r²SCAN+rVV10 predicts that Sn2SiSe4 (P212121) has a net moment of 0.00 μB/atom.